DFT results

We ran v2-sregTM on Pt2Se3TaTe3 in #156 (on the lattice of VPt2Se3Te3) and found that its average DOS within approximately ±0.2 eV of the Fermi level is 0.433 states/eV per atom.

When V3Ag in Pm-3m (at 7.5 GPa) is calculated with LDA (VWN), the average DOS within approximately ±0.2 eV of the Fermi level is 1.622 states/eV per atom and the average vF is 2.493 10⁵ m/s.

When B2 CoSi is calculated with PBEsol+SOC, the average DOS within approximately ±0.2 eV of the Fermi level is 0.901 states/eV per atom, the maximum spin magnetic moment on a single atom is 0.473 μ_B and the maximum absolute m_orb over all atomic sites is 0.012 μ_B.

When Hg2SeSn2Te3 in #65 is calculated with DFT-r2SCAN, the average DOS within approximately ±0.2 eV of the Fermi level is 0.313 states/eV per atom.

When magnesium tin selenide (MgSn4Se5) in #166 is calculated with DFT-r2SCAN, the average DOS within approximately ±0.2 eV of the Fermi level is 0.024 states/eV per atom.

When Li2AuSb in F-43m (+1.5% uniaxial strain along [110]) is calculated with DFT-PBEsol, the average DOS within approximately ±0.2 eV of the Fermi level is 0.086 states/eV per atom, the strain energy Es is 0.539 meV per atom and the stress along the uniaxial loading direction (positive for tension) is 0.780 GPa.

When hafnium zirconium sulfide (Hf5ZrS3) in #146 is calculated with DFT-r2SCAN, the average DOS within approximately ±0.2 eV of the Fermi level is 0.275 states/eV per atom, the Voigt–Reuss–Hill shear modulus is 64.89 GPa, the Young's modulus (Voigt–Reuss–Hill average) is 168.1 GPa, the elastic constant C11 is 213.8 GPa, the elastic constant C12 is 91.13 GPa and the elastic constant C13 is 100.7 GPa.

When BiNNiO in #129 (at 12 GPa) is calculated with DFT-PBEsol, the average DOS within approximately ±0.2 eV of the Fermi level is 0.266 states/eV per atom.

When tantalum manganese platinum carbide (TaMn4PtC2) in #71 is calculated with optB88-vdW, the average DOS within approximately ±0.2 eV of the Fermi level is 0.995 states/eV per atom, the electron spin polarization in an energy window around EF is -5.26 % and the maximum spin magnetic moment on a single atom is 0.385 μ_B.

We ran DFT-PBEsol on Al2Cu2Pd2TiZr in #115 (+1.5% uniaxial strain along [001]) and found that its average DOS within approximately ±0.2 eV of the Fermi level is 0.461 states/eV per atom, its strain energy Es is 0.734 meV per atom and its stress along the uniaxial loading direction (positive for tension) is 1.017 GPa.

We ran r2SCAN+rVV10 on FeGeOS in P4/nmm and found that its average DOS within approximately ±0.2 eV of the Fermi level is 0.302 states/eV per atom, its electron spin polarization in an energy window around EF is -67.08 % and its maximum spin magnetic moment on a single atom is 3.535 μ_B.

We ran revTPSS on Fe2Mn3Pt in P-3m1 (-1.2% biaxial strain in the (0001) plane) and found that its average DOS within approximately ±0.2 eV of the Fermi level is 0.688 states/eV per atom, its electron spin polarization in an energy window around EF is 77.65 % and its maximum spin magnetic moment on a single atom is 2.798 μ_B.

We ran r2SCAN+rVV10 on ReSe3TeV in #6 (-3% biaxial strain in the (001) plane) and found that its average DOS within approximately ±0.2 eV of the Fermi level is 0.309 states/eV per atom.

When intermetallic HfAg3 in #221 is calculated with DFT-r2SCAN, the average DOS within approximately ±0.2 eV of the Fermi level is 1.055 states/eV per atom and the average vF is 3.625 10⁵ m/s.

We ran DFT-PBEsol on Cd5S2Se2Te in #12 and found that its average DOS within approximately ±0.2 eV of the Fermi level is 0.134 states/eV per atom.

We ran DFT-HSE06 on MgSc2N in P63/mmc (-3% biaxial strain in the (0001) plane) and found that its average DOS within approximately ±0.2 eV of the Fermi level is 0.670 states/eV per atom.

When Ti2Ni3 in Cmcm (+3% uniaxial strain along [100]) is calculated with DFT-r2SCAN, the average DOS within approximately ±0.2 eV of the Fermi level is 0.710 states/eV per atom, the strain energy Es is 6.842 meV per atom and the stress along the uniaxial loading direction (positive for tension) is 5.822 GPa.

We ran optB86b-vdW on intermetallic Pt4Al5In in #8 and found that its average DOS within approximately ±0.2 eV of the Fermi level is 0.180 states/eV per atom.

When La2FeNiO6 in R-3 is calculated with DFT-PBEsol, the average DOS within approximately ±0.2 eV of the Fermi level is 0.476 states/eV per atom, the electron spin polarization in an energy window around EF is -92.31 % and the maximum spin magnetic moment on a single atom is 2.159 μ_B.

We ran DFT-PBEsol on intermetallic ReRh5Ni2 in #139 (at 16 GPa) and found that its average DOS within approximately ±0.2 eV of the Fermi level is 1.168 states/eV per atom and its maximum spin magnetic moment on a single atom is 0.000 μ_B.

We ran DFT-PBEsol on thorium iron silicide (ThFe2Si2) in #139 and found that its average DOS within approximately ±0.2 eV of the Fermi level is 0.637 states/eV per atom, its Voigt–Reuss–Hill shear modulus is 93.10 GPa, its Young's modulus (Voigt–Reuss–Hill average) is 235.8 GPa, its elastic constant C11 is 283.5 GPa, its elastic constant C12 is 146.0 GPa and its elastic constant C13 is 106.5 GPa.

When CrSi in P21/c (-3% uniaxial strain along [100], other dimensions held) is calculated with DFT-PBEsol, the average DOS within approximately ±0.2 eV of the Fermi level is 0.621 states/eV per atom, the strain energy Es is 16.14 meV per atom and the stress along the uniaxial loading direction (positive for tension) is -15.36 GPa.

We ran DFT-r2SCAN on intermetallic RuCoPtAl in #216 and found that its average DOS within approximately ±0.2 eV of the Fermi level is 0.647 states/eV per atom, its average vF is 3.208 10⁵ m/s, its electron spin polarization in an energy window around EF is -17.68 % and its maximum spin magnetic moment on a single atom is 1.792 μ_B.

We ran DFT-PBEsol on intermetallic RaCr2Bi2 in #139 (at 1 GPa) and found that its average DOS within approximately ±0.2 eV of the Fermi level is 0.605 states/eV per atom and its maximum spin magnetic moment on a single atom is 3.431 μ_B.

We ran DFT-r2SCAN on CsMnOSe in #129 (remark: not the ground state) and found that its average DOS within approximately ±0.2 eV of the Fermi level is 0.851 states/eV per atom, its electron spin polarization in an energy window around EF is 99.79 % and its maximum spin magnetic moment on a single atom is 4.183 μ_B.

We ran r2SCAN+SOC on CrRuIr2 in P4/mmm (on the lattice of NbRuIr2) (remark: doubtful) and found that its average DOS within approximately ±0.2 eV of the Fermi level is 0.893 states/eV per atom, its maximum spin magnetic moment on a single atom is 2.888 μ_B and its maximum absolute m_orb over all atomic sites is 0.081 μ_B.

When intermetallic Rh7Sn3 in #12 (+3% uniaxial strain along [010]) is calculated with DFT-r2SCAN, the average DOS within approximately ±0.2 eV of the Fermi level is 0.680 states/eV per atom and the stress along the uniaxial loading direction (positive for tension) is 4.235 GPa.

We ran vdW-DF3-opt2 on CNb2Se2 in #164 and found that its average DOS within approximately ±0.2 eV of the Fermi level is 0.210 states/eV per atom.

We ran MS0 on intermetallic Ir5Zn3 in #65 and found that its average DOS within approximately ±0.2 eV of the Fermi level is 0.955 states/eV per atom.

When intermetallic Au2AgZn in #123 is calculated with DFT-r2SCAN, the average DOS within approximately ±0.2 eV of the Fermi level is 0.266 states/eV per atom and the average vF is 10.43 10⁵ m/s.

We ran DFT-r2SCAN on LaLiCu2Ni2 in P-3m1 and found that its average DOS within approximately ±0.2 eV of the Fermi level is 0.539 states/eV per atom.

When Hf3Fe in Pm-3n is calculated with HISS (remark: not the ground state), the average DOS within approximately ±0.2 eV of the Fermi level is 0.750 states/eV per atom, the electron spin polarization in an energy window around EF is -21.18 % and the maximum spin magnetic moment on a single atom is 3.088 μ_B.